Calculated properties

At the DFT (r2SCAN) level, CaLaZn4 [F-43m] shows a main component V_zz of the EFG tensor at Ca of 0.00 ×10²¹ V/m², a main component V_zz of the EFG tensor at La of 0.00 ×10²¹ V/m², a main component V_zz of the EFG tensor at Zn of 1.92 ×10²¹ V/m², an asymmetry parameter of the electric field gradient at Zn of 0.00, an absolute value of the nuclear quadrupole coupling constant of zinc of 5.66 MHz and a max. NQR freq. (Zn) of 1.70 MHz.
At the DFT (r2SCAN) level, tetragonal ZnAuCuNb [P4mm, No. 99] shows a Nb 4d orbital occupancy per atom of 4.4, a centroid of the occupied Nb 4d PDOS (E_F = 0) of -2.09 eV, a Cu 3d orbital occupancy per atom of 9.7, a centroid of the occupied Cu 3d PDOS (E_F = 0) of -3.38 eV, an Au 5d orbital occupancy per atom of 9.7 and a centroid of the occupied Au 5d PDOS (E_F = 0) of -5.16 eV.
According to DFT (r2SCAN), cubic ordered CsHg₀.₅Cd₀.₅F₃ [Fm-3m, No. 225] has an electron density-of-states effective mass of 0.43 m0, a conduction-band effective DOS at 300 K of 7.1e+18 cm⁻³, a spacing of the two lowest CBs of 4.53 eV, a valence-band hole effective mass of 1.0 m0, a density-of-states mass m_d* for holes of 6.7 m0 and an effective DOS N_v (T = 300 K) of 4.4e+20 cm⁻³.
According to r2SCAN shifted to the HSE06 gap, rhombohedral Pb₂O₃ [R-3, No. 148] has an ordinary index n_o at 589 nm (E ⊥ c) of 2.45 and a refractive index n in the crystallographic c direction at λ = 589 nm of 2.38.
At the DFT (r2SCAN) level, monoclinic HfPb₃Na₂S₆ [C2/m, No. 12] shows an electron density-of-states effective mass of 1.1 m0, a conduction-band effective DOS at 300 K of 2.7e+19 cm⁻³, a spacing of the two lowest CBs of 0.26 eV, a valence-band hole effective mass of 0.38 m0, a density-of-states mass m_d* for holes of 0.40 m0 and an effective DOS N_v (T = 300 K) of 6.3e+18 cm⁻³.
At the DFT (r2SCAN) level, Ti2Co2RhIrAl2 [P-4m2] shows a DOS(E_F) (with SOC) of 0.30 per eV per atom and an E_coh with spin-orbit coupling of 5.54 eV atom⁻¹.
According to DFT (r2SCAN), monoclinic Zn₄Rh₂Ba₃ [C2/m, No. 12] has a shortest Rh–Zn distance of 2.49 angstrom and a shortest Ba–Zn distance of 3.24 angstrom.
At the DFT (r2SCAN) level, MnRh3Ge2 [P63/mmc] shows a shortest Rh–Ge distance of 2.45 angstrom and a shortest Mn–Rh distance of 2.80 angstrom.
According to DFT (r2SCAN), cubic Ga₂ScLa [Fm-3m, No. 225] has a Ga 4s orbital occupancy per atom of 1.2, a centroid of the occupied Ga 4s PDOS (E_F = 0) of -6.10 eV, a Ga 4p orbital occupancy per atom of 2.1 and a centroid of the occupied Ga 4p PDOS (E_F = 0) of -1.92 eV.
At the DFT (r2SCAN) level, tetragonal Pt₉CrTa₂ [P4/mmm, No. 123] shows a cell volume per atom of 15.5 Å^3/atom.
According to r2SCAN+rVV10, trigonal PaCdTlBr₆ [P-31c, No. 163] has a Cd local moment of 0.31 μ_B and a Pa local moment of 1.16 μ_B.
At the DFT (r2SCAN) level, monoclinic Sc₄AsTe₂Se [P2/m, No. 10] (remark: metallic, and in good metals electrons carry most of the heat) shows a Pugh's ductility index (B/G) of 1.62, a longitudinal wave velocity of 5.11 km s⁻¹, a transverse acoustic velocity of 2.98 km s⁻¹, a mean sound velocity v_m of 3.30 km s⁻¹, a T_D of 346 K and a glass limit of κ_lat of 0.76 W m⁻¹ K⁻¹.
At the DFT (r2SCAN) level, rhombohedral Zn₂Mg₇Sr₃ [R-3m, No. 166] (remark: metallic, and in good metals electrons carry most of the heat) shows a Pugh's ductility index (B/G) of 1.64, a longitudinal wave velocity of 4.49 km s⁻¹, a transverse acoustic velocity of 2.60 km s⁻¹, a mean sound velocity v_m of 2.89 km s⁻¹, a T_D of 284 K and a glass limit of κ_lat of 0.59 W m⁻¹ K⁻¹.
According to DFT (r2SCAN), tetragonal Pd₆MgNp [P4/mmm, No. 123] has a shortest Mg–Pd distance of 2.80 angstrom, a Pd–Pd nearest-neighbor distance of 2.80 angstrom and a shortest Np–Pd distance of 2.87 angstrom.
According to DFT (r2SCAN), trigonal CrMg₂LaH₈ [P-3m1, No. 164] has a ΔH_f of -0.34 eV atom⁻¹.
At the DFT (r2SCAN) level, Ba2NF [R-3m] shows a hole effective mass m_h* in the (001) plane of 3.4 m0 and a hole eff. mass (c direction) of 13 m0.
At the r2SCAN+rVV10 level, orthorhombic HfAgBa₂Se₅ [Cmc2₁, No. 36] shows an Ag 4d orbital occupancy per atom of 9.7, a centroid of the occupied Ag 4d PDOS (E_F = 0) of -3.89 eV, a Ba 5p orbital occupancy per atom of 6.0, a centroid of the occupied Ba 5p PDOS (E_F = 0) of -12.50 eV, a Hf 5d orbital occupancy per atom of 2.6 and a Se 4p orbital occupancy per atom of 4.9.
According to DFT (r2SCAN), tetragonal Sn₃AgPt₁₂ [P4/mmm, No. 123] has a Pt 5d orbital occupancy per atom of 9.0, a centroid of the occupied Pt 5d PDOS (E_F = 0) of -3.23 eV, an Ag 4d orbital occupancy per atom of 9.8, a centroid of the occupied Ag 4d PDOS (E_F = 0) of -4.18 eV, a Sn 5s orbital occupancy per atom of 1.4 and a centroid of the occupied Sn 5s PDOS (E_F = 0) of -8.07 eV.
At the r2SCAN+rVV10 level, triclinic C₁₈H₁₄CuN₈O₈S₂ [P-1, No. 2] shows a magnetisation μ_0M of 0.023 T.
At the DFT (r2SCAN) level, tetragonal WNb₂B₂ [P4/mbm, No. 127] shows a CIELAB lightness of 77, a color coordinate a* of 2, a CIELAB b* of 0.00 and a C*_ab of 2.
At the DFT (r2SCAN) level, orthorhombic Ga₂PdY₅ [Pbam, No. 55] shows an unscreened intraband plasma energy of 1.92 eV, a lowest of the three principal unscreened plasma energies of 1.33 eV, an energy of the lowest plasmon mode of 12.80 eV, a Q_LSP (−ε′/ε″) at 633 nm of 0.31, a solar absorptance of an opaque sample of 45 % and a daylight transmittance of a 10 nm film of 33 %.
At the DFT (r2SCAN) level, monoclinic Ga₃Ag₄Mg [C2/m, No. 12] shows an average Bader volume of Mg of 6.2 Å³, an average Bader volume of Ag of 19.6 Å³ and an average Bader volume of Ga of 17.9 Å³.
At the DFT (r2SCAN) level, orthorhombic PdCeH₄ [Cmcm, No. 63] shows a magnetization M of 0.00 μB/atom.
At the r2SCAN+rVV10 level, monoclinic SnPdS₄ [P2/m, No. 10] shows an electron effective mass of 0.49 m0.